DFT results

When the (0001) Co2 Cu1 Sc4 surface (R-3m, #166) (14.1 Å thick film) is calculated with r²SCAN+rVV10, the electron work function is 2.9 eV.